DFT results

Calculations on the (100) facet of Ni8V (I4/mmm) (11.1 Å film) with DFT-r2SCAN (remark: doubtful) yield a mean distance to the nearest neighbour of 2.420 Å, a distance between the film's outermost nuclei of 9.761 Å and a shortest distance between two atoms of 2.396 Å. With DFT-r2SCAN, we obtain for the (11-20) facet of PdSe2Sn (R-3m) (5.9 Å film) a mean distance to the nearest neighbour of 2.599 Å, a distance between the film's outermost nuclei of 4.295 Å and a shortest distance between two atoms of 2.527 Å. With DFT-PBEsol, we obtain for a slab model of the (100) surface of HfNbPd (about 8 Å thick (on the ordered crystal's own axes), with Ag for the outermost Pd) a mean distance to the nearest neighbour of 2.706 Å, a height between the outermost atoms of 7.010 Å and a distance from a replaced site to the nearest atom of the rest of the film of 2.829 Å. Calculations on the (11-20) facet of SSc2Si (R-3m) (5.5 Å film) with DFT-r2SCAN yield a mean distance to the nearest neighbour of 2.629 Å, a distance between the film's outermost nuclei of 4.216 Å and a shortest distance between two atoms of 2.579 Å. Calculations on a slab model of the (110) surface of MnTa (about 13 Å thick, with Ru for the outermost Mn) with DFT-PBEsol yield a mean distance to the nearest neighbour of 2.609 Å, a height between the outermost atoms of 10.88 Å and a distance from a replaced site to the nearest atom of the rest of the film of 2.592 Å. Calculations on the (100) facet of GeY (Pnma) (3.9 Å film) with DFT-r2SCAN yield a mean distance to the nearest neighbour of 2.853 Å, a distance between the film's outermost nuclei of 2.346 Å and a shortest distance between two atoms of 2.779 Å. With DFT-PBEsol, we obtain for the (110) facet of In3Te (Pnma) (8.8 Å film) a mean distance to the nearest neighbour of 3.002 Å, a distance between the film's outermost nuclei of 6.551 Å and a shortest distance between two atoms of 2.948 Å. Calculations on the (001) facet of Ag5Au6In (Immm) (18.2 Å film) with DFT-r2SCAN yield a mean distance to the nearest neighbour of 2.877 Å, a distance between the film's outermost nuclei of 16.75 Å and a shortest distance between two atoms of 2.822 Å. With DFT-r2SCAN, we obtain for the (100) facet of CrHf2N4Ti (I-4m2) (10.9 Å film) (remark: doubtful) a mean distance to the nearest neighbour of 2.125 Å, a distance between the film's outermost nuclei of 8.968 Å and a shortest distance between two atoms of 2.062 Å. With DFT-HSE06, we obtain for the (100) facet of Br5Na3Tl2 (C2/m) (18.9 Å film) a mean distance to the nearest neighbour of 2.944 Å, a distance between the film's outermost nuclei of 17.46 Å and a shortest distance between two atoms of 2.705 Å. Calculations on a 2D sheet of Ge6Se8Sn (R-3) (2 layers) with r²SCAN+rVV10 yield a mean distance to the nearest neighbour of 2.532 Å, a height between the outermost atoms of 8.309 Å and a mean spacing of the layers of 5.363 Å. Calculations on the (100) surface of Au3In4Sb2 (Immm) (9.3 Å film) with DFT-r2SCAN yield a mean distance to the nearest neighbour of 2.831 Å, a distance between the film's outermost nuclei of 8.037 Å and a shortest distance between two atoms of 2.757 Å.